HSE06 ΔSCF on r²SCAN geometries gives the C_O-Y_Zr complex in ordered Hf0.5Zr0.5O2 [Pc] (polar orthorhombic phase, Hf and Zr in alternate (001) planes, charge -1, on the O site with 2 Hf at 2.13 to 2.25 Å and 2 Zr at 2.13 to 2.26 Å, atom: C with 1 O at 1.59 Å, 2 Hf at 2.11 to 2.32 Å, 1 Zr at 2.12 Å and 1 Y at 2.45 Å, part of the defect) (remark: such values missed their lab check) a C 1s BE shift referenced to the carbon-on-oxygen defect with charge -2 of 2.62 eV.
DFT-r2SCAN gives a near-interface Si vacancy bearing 3 H atoms in the Si3N4/Si(001) stack (3.8 angstroms inside the silicon from interface 1) (remark: one site in one model; the defect moves or rebonds away from this site; includes a wider rearrangement of the stack; its rebonding leaves an atom further out short of a bond; not checked against measurements) an E_B (positive = exothermic binding) from 3 atomic H, same charge -1 on both sides of the reaction of 8.68 eV and a binding energy vs. 3 free H atoms (bound if > 0), Fermi energy at the centre of the Si gap of 8.95 eV.
DFT (LDA) gives Y/V co-doped tetragonal Hf0.5Zr0.5O2 (P42/nmc) with 9.38% Y and 9.38% V on the cation sites (cell and ions relaxed to zero stress, single Hf13Zr13Y3V3O64 SQS cell) (remark: the same calculation in r2SCAN+rVV10 missed its lab check; the polar phase is strongly distorted) an E − E_Pca2_1 of -34.6 meV per formula unit.
DFT-HSE06 gives interstitial H near the interface of HfO2 on GaN(0001) (0.1 Å into the GaN from interface 2, the N face, (000-1), of GaN against HfO2, bonded to 1 N at charge +1, bonded to 2 Hf at charge -1) (remark: one site in one model) a net spin polarization N↑ − N↓ in charge state -1 of 0.00 μ_B, a d_min of the H atom (bond to Hf, q = -1) of 1.897 Å and an IAO charge of the H atom, charge state -1 of -0.24 e.
DFT-HSE06 gives an O vacancy with added NH near the interface of Al2O3 on Si(001) (0.2 Å into the amorphous Al2O3 from interface 1, the upper (001) face of Si against Al2O3) (remark: one site in one model; shallow levels aren't counted) a charge state stable for all Fermi levels in the Si band gap of 0.00 e.
optB86b-vdW on r²SCAN geometries gives the point defect Cd_Al in AlOs [Pm-3m] (remark: not checked against measurements) a dissolution energy of Cd with elemental bulk Cd and Al as reference states of 3.25 eV.
DFT-r2SCAN gives a Zn atom (bonded to 4 O; 2.62 Å from the defect) at interstitial H (charge +1; as a hydroxyl; nearest metals Zn at 2.5 Å, In at 2.6 Å, Zn at 2.6 Å, Zn at 2.6 Å and In at 3.0 Å) in a-InZnO (In:Zn = 1:2) (remark: not checked against measurements; a learned potential made the glass; includes a lasting rearrangement of the glass; without the cell's charged background, about 0.2 eV higher per unit of positive charge; with the core hole its sign may differ) a ΔE_B(Zn 1s, initial state) with respect to the pristine-film Zn average of -0.20 eV and a change in the atom's initial-state Zn 1s binding energy on introducing the defect of -0.16 eV.
rev-vdW-DF2 predicts that the band of the bend of CH bonded to two C and two Mo (mixed with the bend of CH bonded to two C and Mo; C-C stretch of CH bonded to two C and Mo; the 3rd highest in wavenumber of 5 such; one mode per cell) at the reacting site after the step C5H5* → C5H4* + H* (earlier: Cp is adsorbed alone) on clean Mo(110) surface (cell area 1.1 nm²) (remark: such values missed their lab check in r2SCAN+rVV10; the product may have lower forms) has a wave number (harmonic) of 977 1/cm.
DFT-HSE06 gives the Au_Si-In_Si complex in diamond cubic Si [Fd-3m] (charge 0, spin 1, about C3v symmetry, nucleus: Si with 3 Si at 2.33 to 2.35 Å and 1 In at 2.54 Å, 4.26 Å from the atom with the most spin, mean of 3 alike) (remark: the ground state is unsure; the isotropic part lacks core polarization) an isotropic HFCC of ²⁹Si of -6.07 MHz and an A_dip(²⁹Si) (A∥ = A_iso + 2A_dip) of -2.76 MHz.
HSE06 on r²SCAN geometries gives an O atom (bonded to 3 Ga; 3.34 Å from the defect) at interstitial H (charge -1; as H on metal; nearest metals Ga at 1.6 Å, Zn at 2.7 Å, Ga at 3.1 Å, Ga at 3.2 Å and Zn at 3.3 Å) in In-Ga-Zn oxide (amorphous, 1:4:1 metal atomic ratio) (remark: such values missed their lab check; a learned potential made the glass; usually not the lowest form at this charge) a C_Q (e²qQ/h) of ¹⁷O of 5.48 MHz.
PBE0-D3(BJ)/SMD//B3LYP-D4 gives the aqueous cleavage of the Si-O bond of Si(CH=CH2)(CH3)2-OSiH3 (a cluster model of a silylated oxide or low-k film) by HF2⁻ (explicit solvation by 3 further H2O, 1 mol dm⁻³ etchant, by an associative mechanism) (remark: this method missed its lab check) a ΔG‡(25 °C, largest rise from reactants or any earlier minimum) of 84.0 kJ mol⁻¹ and a log10 of the Eyring rate constant per bond (s⁻¹) at 25 °C and 1 M etchant of -1.9.
DFT-r2SCAN gives the 16 O atoms (those within 4 Å of the defect) at an O vacancy with one H 2.2 Å away (charge -1; as H on metal; the missing O was bonded to 1 In and 3 Zn; the metals nearest to the vacant site are Zn at 1.6 Å, In at 1.9 Å, Zn at 2.1 Å, Zn at 2.2 Å and Zn at 3.2 Å) in a-InZnO (In:Zn = 1:3) (remark: not checked against measurements; a learned potential made the glass; the structure isn't a minimum in HSE06; it may ionize in a larger cell; metals trap two of the electrons, and in HSE06 such forms are almost never as stable as charge +1; without the cell's charged background, about 0.2 eV higher per unit of positive charge) an initial-state contribution to the mean oxygen 1s binding-energy shift from the same atoms in the absence of the defect of -0.09 eV.
DFT-r2SCAN predicts that an O atom (bonded to 3 In and 1 Zn; 3.62 Å from the defect) at interstitial H (charge -1; as a hydroxyl; nearest metals Zn at 2.5 Å, Zn at 2.6 Å, In at 2.7 Å, In at 2.7 Å and In at 2.8 Å) in amorphous In-Zn oxide (In:Zn = 5:1) (remark: not checked against measurements; a learned potential made the glass; it may ionize in a larger cell; metals trap two of the electrons, and in HSE06 such forms are almost never as stable as charge +1; without the cell's charged background, about 0.2 eV higher per unit of positive charge; with the core hole its sign may differ) has a ΔE_B(O 1s, initial state) with respect to the pristine-film O average of 0.24 eV and a change in the atom's initial-state O 1s binding energy on introducing the defect of -0.08 eV.
RPBE//r²SCAN+rVV10 gives the reaction N-H* + SiH2I2 → N-SiH2I* + HI (first ligand exchange) on β-Si3N4(0001), surface coverage 6.0 NH2 nm⁻² and 6.0 NH nm⁻² (1.50 nm² surface cell) (remark: r2SCAN+rVV10 missed its lab check on barriers) an activation barrier, largest rise from a minimum to a saddle of 0.10 eV and an activation energy of the reverse step, largest rise from a minimum to a saddle of 0.30 eV.
DFT-HSE06 gives the point defect V_B in zincblende BN (total spin moment of 1 μB in the -2 charge state and 0 μB in the -3 charge state) (remark: such values missed their lab check) an emission linewidth at 0 K for electron capture by the -2 charge state of 0.65 eV.
r²SCAN+rVV10 gives the etch step *PH2 + *PH → *P + PH3(g) (PH3 forming from PH2 and a neighbouring PH; once the site has reacted with 3 HBr) on bare GaP(110) (1.25 nm² cell) (remark: its k-points omit Γ, so the gap may be too wide; the product's form varies between like surfaces) an E_HOMO of the reacted slab (E_vac = 0, any gas product removed) of -6.44 eV and a position of the slab's lowest empty electronic level after the step and loss of any gaseous product (vacuum level set to zero) of -4.86 eV.